1. Pt5AlSi (space group P4/mmm, tetragonal): hybrid DFT (HSE06) average DOS within approximately ±0.2 eV of the Fermi level 0.327 states/eV per atom, G_Hill 95.87 GPa, isotropic Young's modulus in the Voigt–Reuss–Hill (VRH) scheme 253.7 GPa, elastic modulus C11 339.8 GPa, elastic modulus C12 217.8 GPa, elastic modulus C13 169.2 GPa
2. BaNi3Ag2 (space group P6/mmm): DFT-PBEsol average DOS within approximately ±0.2 eV of the Fermi level 0.947 states/eV per atom, G_Hill 43.84 GPa, isotropic Young's modulus in the Voigt–Reuss–Hill (VRH) scheme 114.9 GPa, elastic modulus C11 146.6 GPa, elastic modulus C12 72.53 GPa, elastic modulus C13 68.46 GPa
3. LaGe5 (space group Immm): vdW-DF3-opt1 average DOS within approximately ±0.2 eV of the Fermi level 0.431 states/eV per atom
4. BiTe3 (space group P4/mmm, tetragonal): N12 (remark: doubtful) average DOS within approximately ±0.2 eV of the Fermi level 0.573 states/eV per atom
5. Ni2CuGa (space group I4/mmm): DFT (r2SCAN) average DOS within approximately ±0.2 eV of the Fermi level 0.322 states/eV per atom, ⟨vF⟩ 7.024 10⁵ m/s
6. Ge4Sn (space group R3m): rev-vdW-DF2 average DOS within approximately ±0.2 eV of the Fermi level 0.060 states/eV per atom
7. SrMgZnGa2 (space group I-4m2, tetragonal), at a pressure of 3 GPa: DFT-PBEsol average DOS within approximately ±0.2 eV of the Fermi level 0.406 states/eV per atom
8. SrPdSi3 (space group I4mm): rev-vdW-DF2 average DOS within approximately ±0.2 eV of the Fermi level 0.334 states/eV per atom
9. TaVN2 (space group Pmma, orthorhombic): mBEEF average DOS within approximately ±0.2 eV of the Fermi level 0.335 states/eV per atom
10. Y2Zn2Te (space group P-6m2, hexagonal): DFT (r2SCAN) average DOS within approximately ±0.2 eV of the Fermi level 0.550 states/eV per atom, isotropically averaged Drude plasma energy 2.759 eV, intraband plasma energy for polarisation parallel to the basal plane 3.084 eV, (ρλ)_avg over directions 24.37 10⁻¹⁶ Ω m², ab-plane ρ × λ 20.13 10⁻¹⁶ Ω m², c-axis resistivity–mean free path product 42.10 10⁻¹⁶ Ω m²
11. Pt2Pd2In (space group Immm, orthorhombic): r2SCAN-L average DOS within approximately ±0.2 eV of the Fermi level 0.799 states/eV per atom
12. PtAu3 (space group C2/m): r2SCAN+SOC average DOS within approximately ±0.2 eV of the Fermi level 0.402 states/eV per atom, ⟨vF⟩ 7.308 10⁵ m/s
13. Sn2Si3C4Ge (space group R3m, rhombohedral), at a pressure of 1.5 GPa: DFT (LDA) average DOS within approximately ±0.2 eV of the Fermi level 0.117 states/eV per atom
14. NbCuAl (space group P63/mmc): PBEsol+SOC average DOS within approximately ±0.2 eV of the Fermi level 0.419 states/eV per atom
15. GeSn4C (space group Cm, monoclinic), at a pressure of 3 GPa: v2-sregTM average DOS within approximately ±0.2 eV of the Fermi level 0.128 states/eV per atom
16. Pd7In (space group I4/mmm, tetragonal), ε_[100] = +1%, uniaxial: DFT (LDA) average DOS within approximately ±0.2 eV of the Fermi level 1.307 states/eV per atom
17. MoN (space group P63/mmc, hexagonal), at a pressure of 3 GPa: hybrid DFT (HSE06) average DOS within approximately ±0.2 eV of the Fermi level 0.273 states/eV per atom
18. Y4OS3 (space group Cmmm): hybrid DFT (HSE06) average DOS within approximately ±0.2 eV of the Fermi level 0.291 states/eV per atom, G_Hill 62.32 GPa, isotropic Young's modulus in the Voigt–Reuss–Hill (VRH) scheme 156.1 GPa, νH 0.253, longitudinal wave speed cL in a polycrystal 6.093 km/s, isotropic aggregate VS 3.505 km/s
19. CaLaNi2Si4 (space group Amm2, orthorhombic), at a pressure of 4 GPa: DFT (r2SCAN) average DOS within approximately ±0.2 eV of the Fermi level 0.389 states/eV per atom
20. SrAu2 (space group Fd-3m, cubic): optPBE-vdW average DOS within approximately ±0.2 eV of the Fermi level 0.651 states/eV per atom
21. TiSnSe4 (space group C2/m, monoclinic), +1.2% isotropic strain within the (100) plane: r2SCAN+D3(BJ) average DOS within approximately ±0.2 eV of the Fermi level 0.260 states/eV per atom, energy relative to the unstrained structure 1.951 meV per atom, average of the two in-plane principal stresses (tension taken as positive) 1.164 GPa
22. NbZr2CN2 (space group Imm2, orthorhombic), at the lattice parameters of HfZr2CN2: TM average DOS within approximately ±0.2 eV of the Fermi level 0.338 states/eV per atom
23. SrCu2 (space group Fd-3m, cubic): DFT (r2SCAN) average DOS within approximately ±0.2 eV of the Fermi level 0.674 states/eV per atom, (ρλ)_avg over directions 26.51 10⁻¹⁶ Ω m²
24. Ti2Pt3 (space group C2/m): WC average DOS within approximately ±0.2 eV of the Fermi level 0.847 states/eV per atom